W (#229), free-standing 0.94 nm diameter [111] nanowire, 12 atoms per repeat, 300 K, current along the wire; r²SCAN (remark: not checked against measurements); ballistic conductance (Fermi level shifted by -0.2 eV) 9.47 G₀; ballistic conductance (Fermi level shifted by -0.1 eV) 11.6 G₀; ballistic conductance (Fermi level shifted by +0.1 eV) 10.2 G₀; ballistic conductance (Fermi level shifted by +0.2 eV) 11.5 G₀
NiAl (#221), free-standing 0.56 nm diameter [100] nanowire, 6 atoms per repeat, as Al3Ni3, 300 K, current along the wire; PBEsol on rescaled r²SCAN geometries (remark: not checked against measurements; functionals differ widely on its moments; its moments gain little, and may vanish with more k-points); ballistic conductance 4.94 G₀; ballistic conductance per cross-sectional area 1.56 ×10¹⁵ S/m²; ratio to the bulk's ballistic conductance per area 1.57; ratio to the bulk's conductivity (at the same constant relaxation time) 0.936
NiSi (Pnma), free-standing 1.26 nm diameter [001] nanowire, 58 atoms per repeat, as Ni29Si29, 300 K, current along the wire; r²SCAN (remark: not checked against measurements; partly reconstructed from the ideal cut); ballistic conductance (Fermi level shifted by -0.2 eV) 4.02 G₀; ballistic conductance (Fermi level shifted by -0.1 eV) 4.50 G₀; ballistic conductance (Fermi level shifted by +0.1 eV) 5.55 G₀; ballistic conductance (Fermi level shifted by +0.2 eV) 4.94 G₀
Al3Sc (#221), free-standing 0.55 nm diameter [110] nanowire, 8 atoms per repeat, as Al6Sc2, 300 K, current along the wire; PBEsol on rescaled r²SCAN geometries (remark: not checked against measurements); ballistic conductance 3.98 G₀; ballistic conductance per cross-sectional area 1.31 ×10¹⁵ S/m²; ratio to the bulk's ballistic conductance per area 2.28; ratio to the bulk's conductivity (at the same constant relaxation time) 1.72